rhombohedral BiScS2 [R-3m] by r²SCAN => volume 24.7 Å³/atom
triclinic Ca2CoRhO6 [P-1] by r²SCAN => volume 10.7 Å³/atom
monoclinic RbCdI2Cl [P2_1/m] by r2SCAN+rVV10 => volume 37.9 Å³/atom
trigonal ZrTi2Te6 [P-31m] by r2SCAN+rVV10 => volume 28.5 Å³/atom